[DFT (LDA)] iridium oxide (IrO2) in P42/mnm, #136, ε_[001] = -4.5%, uniaxial: density of states within about 0.2 eV of the Fermi level = 0.474 states/eV per atom
[DFT-PBE] TaNbVC2 in R3m, #160, ε_[0001] = +2.25%, uniaxial: density of states within about 0.2 eV of the Fermi level = 0.426 states/eV per atom, energy relative to the unstrained cell = 6.715 meV/atom, uniaxial stress, positive in tension = 7.808 GPa
[rVV10] SnMoSSe3 in P3m1, #156: density of states within about 0.2 eV of the Fermi level = 0.398 states/eV per atom
[DFT-PBEsol] CrRuAs2 in Pmc21, on the lattice of CrFeAs2: density of states within about 0.2 eV of the Fermi level = 0.651 states/eV per atom, spin polarisation near the Fermi level = 2.55 %, largest spin moment on one atom = 1.446 μB
[DFT-PBEsol] TaCr3Si4 in R3, +2% uniaxial strain along [0001]: density of states within about 0.2 eV of the Fermi level = 0.897 states/eV per atom, energy relative to the unstrained cell = 4.580 meV/atom, uniaxial stress, positive in tension = 5.761 GPa
[DFT-PBEsol] AuIn2Sb2 in Aea2, #41 (remark: doubtful): density of states within about 0.2 eV of the Fermi level = 0.449 states/eV per atom
[DFT (LDA)] NaPd3 in I4/mmm, #139, biaxially strained by +2% in the (001) plane: density of states within about 0.2 eV of the Fermi level = 1.254 states/eV per atom, mean Fermi velocity = 1.879 10⁵ m/s
[DFT-PBE] CrTiHfN3 in P3m1, #156, biaxially strained by +1% in the (0001) plane: density of states within about 0.2 eV of the Fermi level = 0.409 states/eV per atom, spin polarisation near the Fermi level = 2.24 %, largest spin moment on one atom = 2.110 μB, energy relative to the unstrained cell = 2.955 meV/atom, mean in-plane stress, positive in tension = 4.661 GPa
[DFT (LDA)] VSnS4, 2D form, in-plane strain: +0.75%, biaxial: density of states within about 0.2 eV of the Fermi level = 0.529 states/eV per atom, spin polarisation near the Fermi level = 6.91 %, largest spin moment on one atom = 0.245 μB, energy relative to the unstrained cell = 0.790 meV/atom, mean in-plane stress, positive in tension = 0.637 N/m
[DFT-PBEsol] Zn3Pt3Si2 in Pmmm, at 8 GPa: density of states within about 0.2 eV of the Fermi level = 0.277 states/eV per atom
[WC] ZrTiCr2N4 in P2/m: density of states within about 0.2 eV of the Fermi level = 0.245 states/eV per atom, spin polarisation near the Fermi level = -67.74 %, largest spin moment on one atom = 2.306 μB
[DFT-PBE] ordered Sn1.5Ge0.5C in I-4m2, #119, +1.5% strain along the [110] axis, no transverse cell relaxation (remark: doubtful): density of states within about 0.2 eV of the Fermi level = 0.119 states/eV per atom
[DFT (r2SCAN)] hcp ruthenium in P63/mmc, #194: density of states within about 0.2 eV of the Fermi level = 0.786 states/eV per atom, mean Fermi velocity = 6.678 10⁵ m/s
[DFT-PBEsol] LuNi2B2C in I4/mmm, +2.4% biaxial strain in the (110) plane: density of states within about 0.2 eV of the Fermi level = 0.488 states/eV per atom, energy relative to the unstrained cell = 15.35 meV/atom, mean in-plane stress, positive in tension = 9.905 GPa
[DFT (LDA)] SnIn2SiO6 in I4/m: density of states within about 0.2 eV of the Fermi level = 0.286 states/eV per atom
[DFT (r2SCAN)] FeBi2SnO6 in Cm (remark: not the ground state): density of states within about 0.2 eV of the Fermi level = 0.118 states/eV per atom, spin polarisation near the Fermi level = -69.59 %, largest spin moment on one atom = 3.378 μB
[DFT-PBEsol] WAl3 in I4/mmm, #139: density of states within about 0.2 eV of the Fermi level = 0.663 states/eV per atom, mean Fermi velocity = 3.923 10⁵ m/s
[DFT-PBE] ReMnPt4Ga2 in R-3m, #166: density of states within about 0.2 eV of the Fermi level = 0.668 states/eV per atom, spin polarisation near the Fermi level = -3.67 %, largest spin moment on one atom = 3.598 μB
[DFT-PBEsol] Co3Ni3Sb2 in P4mm, #99, ε_[100] = +0.5%, uniaxial: density of states within about 0.2 eV of the Fermi level = 0.752 states/eV per atom, spin polarisation near the Fermi level = -23.09 %, largest spin moment on one atom = 0.550 μB, energy relative to the unstrained cell = 0.210 meV/atom, uniaxial stress, positive in tension = 1.112 GPa
[WC] palladium (Pd) in Fm-3m, #225: density of states within about 0.2 eV of the Fermi level = 2.129 states/eV per atom, mean Fermi velocity = 2.971 10⁵ m/s
[DFT-PBEsol] ordered Hg0.5Cd0.5S in P4/mmm, #123: density of states within about 0.2 eV of the Fermi level = 0.265 states/eV per atom, mean Fermi velocity = 5.367 10⁵ m/s
[DFT-PBE] PrPd2Sb2 in I4/mmm, #139 (remark: doubtful): density of states within about 0.2 eV of the Fermi level = 1.842 states/eV per atom
[AM05] MnFePdNi5 in Amm2, -3.6% uniaxial strain along [010]: density of states within about 0.2 eV of the Fermi level = 0.757 states/eV per atom, spin polarisation near the Fermi level = -42.36 %, largest spin moment on one atom = 3.272 μB
[DFT-PBEsol] LaNiGa2 in Cmmm, #65, 3 GPa: density of states within about 0.2 eV of the Fermi level = 0.717 states/eV per atom